Task: estimate the the RPA on a reaction (on r2SCAN's orbitals) result for NiTe2 [R-3m] (reaction: uptake_S).
Answer: energy released on reaction with solid S (RPA) 0.23 eV per S atom